Calculated properties

orthorhombic C₁₅H₁₄F₂N₂O (No. 18) | r²SCAN+rVV10 shifted to the HSE06 gap | refractive index for 589 nm light polarised parallel to the a-axis 1.75 | refractive index along the b axis at 589 nm 1.75 | RI at 589 nm (along c) 1.70
monoclinic P₂Te₃O₁₁ (No. 14) | r²SCAN shifted to the HSE06 gap | refractive index along the b axis at 589 nm 1.90 | n(589 nm) at 6° from the a axis 1.99 | 589 nm index of refraction with vibration direction nearly normal to (001) 2.01
orthorhombic Zn₂BaP₂ (No. 62) | r²SCAN shifted to the HSE06 gap | refractive index for 589 nm light polarised parallel to the a-axis 3.97 | refractive index along the b axis at 589 nm 3.60 | RI at 589 nm (along c) 3.96
triclinic HgSrAs₂O₇ (No. 2) | r²SCAN shifted to the HSE06 gap | refractive index along the b axis at 589 nm 1.87 | principal refractive index at 589 nm (axis inclined 27° to c) 1.90 | n(589 nm) at 25° from the a axis 1.91
tetragonal NbGdBa₂O₆ (No. 87) | r²SCAN shifted to the HSE06 gap | no(589 nm) 2.11 | RI at 589 nm (along c) 2.12
trigonal PuFr₂Br₆ (No. 164) | r²SCAN+rVV10 shifted to the HSE06 gap | no(589 nm) 2.01 | RI at 589 nm (along c) 2.09
Pb2ZnO2I2 (C2/m) | r²SCAN shifted to the HSE06 gap+SOC | 589 nm index of refraction with vibration direction nearly normal to (001) 2.54 | refractive index along the b axis at 589 nm 2.68 | n(589 nm) at 5° from the a axis 2.94
Ag2HfBr6 (R-3) | r²SCAN+rVV10 shifted to the HSE06 gap | no(589 nm) 2.21 | RI at 589 nm (along c) 2.22
orthorhombic HgNaKS₂ (No. 67) | r²SCAN+rVV10 shifted to the HSE06 gap | refractive index for 589 nm light polarised parallel to the a-axis 2.07 | refractive index along the b axis at 589 nm 2.34 | RI at 589 nm (along c) 2.21
rhombohedral Am₆NpO₁₂ (No. 148) | r²SCAN shifted to the HSE06 gap | no(589 nm) 2.83 | RI at 589 nm (along c) 2.66
rhombohedral IrZnF₆ (No. 148) | r²SCAN shifted to the HSE06 gap | no(589 nm) 1.81 | RI at 589 nm (along c) 2.11
Ba3Zr2Se7 (I4/mmm) | r²SCAN+rVV10 shifted to the HSE06 gap | no(589 nm) 3.46 | RI at 589 nm (along c) 3.59
orthorhombic PaNiSrS₃ (No. 63) | r²SCAN shifted to the HSE06 gap | refractive index for 589 nm light polarised parallel to the a-axis 2.60 | refractive index along the b axis at 589 nm 3.05 | RI at 589 nm (along c) 4.44
monoclinic TlLiHPO₃ (No. 5) | r²SCAN shifted to the HSE06 gap+SOC | refractive index along the b axis at 589 nm 1.89 | n(589 nm) at 11° from the a axis 1.91 | principal refractive index at 589 nm (axis inclined 10° to c) 1.94
trigonal TiEuSbO₆ (No. 149) | r²SCAN shifted to the HSE06 gap | no(589 nm) 2.06 | RI at 589 nm (along c) 2.02
rhombohedral PuIn₂NaBr₆ (No. 146) | r²SCAN+rVV10 shifted to the HSE06 gap | no(589 nm) 1.95 | RI at 589 nm (along c) 1.92